First-principles data

- SbClF<sub>2</sub> (Ama2, No. 40): r2SCAN+rVV10 magnetic moment 0.00 μ_B/atom
- Co<sub>2</sub>TeSe (Pmmn, No. 59): r2SCAN+rVV10 magnetic moment 0.00 μ_B/atom